Calculated properties

crystal & space group & case & theory & result \\
\hline
Mg3LaY2Ir3 & Amm2 & (010) surface, 6.3 Å film & r2SCAN+SOC & D(E) averaged from about 0.2 eV below to about 0.2 eV above EF 0.537 states/eV per atom \\
Pd₂Au₂AgCu₂ & C2/m, no. 12 & - & PBEsol & D(E) averaged from about 0.2 eV below to about 0.2 eV above EF 0.294 states/eV per atom; G_VRH 40.34 GPa; VRH Young's modulus 112.2 GPa; Poisson's ratio (Hill) 0.391; aggregate compressional wave velocity VP 4.070 km s⁻¹; aggregate shear-wave velocity VS 1.721 km s⁻¹ \\
HfTiSi & P4/nmm & - & AM05 & D(E) averaged from about 0.2 eV below to about 0.2 eV above EF 0.808 states/eV per atom \\
BaRh2Sn & P63/mmc & (10-10) surface, 11.8 Å film & HISS & D(E) averaged from about 0.2 eV below to about 0.2 eV above EF 0.432 states/eV per atom \\
Fe₅Co₆Al & Immm, no. 71 & (001) face, film 11.9 angstroms in thickness & r²SCAN & D(E) averaged from about 0.2 eV below to about 0.2 eV above EF 0.377 states/eV per atom; electron spin polarization in an energy window around EF -15.89 %; largest local magnetic moment (spin contribution) 3.161 Bohr magnetons \\
Au₅Al & - & film, in (101̄0) orientation,, film thickness ca. 13 Å, Miller–Bravais indices {11-20} in the underlying hexagonal lattice & HISS & D(E) averaged from about 0.2 eV below to about 0.2 eV above EF 0.263 states/eV per atom \\
Co₂NiAl₅ & I4mm, no. 107 & (100) face, film 4.0 angstroms in thickness & HSE06 & D(E) averaged from about 0.2 eV below to about 0.2 eV above EF 0.313 states/eV per atom \\
MnFe₂Co₃ & Cmmm, no. 65 & (010) face, film 4.0 angstroms in thickness & SOGGA & D(E) averaged from about 0.2 eV below to about 0.2 eV above EF 0.999 states/eV per atom; electron spin polarization in an energy window around EF -37.23 %; largest local magnetic moment (spin contribution) 3.139 Bohr magnetons \\